First-principles data

With PET-OMat-S (machine-learned potential), we obtain for Au2Ag2Sn in C2/c (remark: without LO-TO splitting) a highest optical phonon frequency at Γ of 140 1/cm.

With rVV10, we obtain for BaAsTe2F in C2/m (remark: without LO-TO splitting) a highest optical phonon frequency at Γ of 267 1/cm.

Calculations on MnAl6Sn2 in P-62m, No. 189 with PBEsol (remark: without LO-TO splitting) yield a highest optical phonon frequency at Γ of 327 1/cm.

Calculations on TiV3Sn2Ge2 in P3m1, No. 156 with PET-OMat-S (machine-learned potential) (remark: without LO-TO splitting) yield a highest optical phonon frequency at Γ of 310 1/cm.

With r2SCAN, we obtain for CaPdSn in P2_1/c, No. 14 (remark: without LO-TO splitting) a highest optical phonon frequency at Γ of 230 1/cm.

With SevenNet-l3i5 (machine-learned potential), we obtain for Cs2LiCoF6 in P-3m1, No. 164 (remark: without LO-TO splitting) a highest optical phonon frequency at Γ of 574 1/cm.

With MACE-MPA-0 (machine-learned potential), we obtain for Ba2HfTaO6 in P4/mmm (remark: without LO-TO splitting) a highest optical phonon frequency at Γ of 583 1/cm.

With PET-OMat-S (machine-learned potential), we obtain for Zr2W3TiC6 in P4mm, No. 99 (remark: without LO-TO splitting) a highest optical phonon frequency at Γ of 682 1/cm.

Calculations on Ta4Mo3 in I4mm, No. 107 with EAM (force field) (remark: without LO-TO splitting) yield a highest optical phonon frequency at Γ of 211 1/cm.

Calculations on Hf3W2C2N3 in R3m with MACE-MPA-0 (machine-learned potential) (remark: without LO-TO splitting) yield a highest optical phonon frequency at Γ of 543 1/cm.

With PET-OMat-S (machine-learned potential), we obtain for TaCoSi in Cmcm, No. 63 (remark: without LO-TO splitting) a highest optical phonon frequency at Γ of 462 1/cm.

Calculations on P4SO6 in P2_1/c, No. 14 (at 2 GPa) with r2SCAN+D3(BJ) (remark: without LO-TO splitting) yield a highest optical phonon frequency at Γ of 977 1/cm.

With PET-MAD-S 1.6 (machine-learned potential), we obtain for BaSr4O5 in C2/m (remark: without LO-TO splitting) a highest optical phonon frequency at Γ of 416 1/cm.

Calculations on Co4Pd4PtCu4 in I4/m, No. 87 with PET-OMat-S (machine-learned potential) (remark: without LO-TO splitting) yield a highest optical phonon frequency at Γ of 235 1/cm.

With rVV10, we obtain for HfNbZrS6 in R3, No. 146 (remark: without LO-TO splitting) a highest optical phonon frequency at Γ of 330 1/cm.

Calculations on Zn3PdGa2Al3 in P-62m, No. 189 with HSE06 (remark: without LO-TO splitting) yield a highest optical phonon frequency at Γ of 271 1/cm.